DFT results

crystal  space group  method  remark  result
YB3C3  Pm-3n  HSE  -  computed lowest direct bandgap 2.30 eV; computed fundamental gap including spin–orbit effects 1.02 eV; ρ 4.79 g cm⁻³; energy above the convex hull of competing phases 292 meV/atom
CeTbSe₃  No. 70  HSE  4f levels left out  computed lowest direct bandgap 2.33 eV; computed fundamental gap including spin–orbit effects 2.14 eV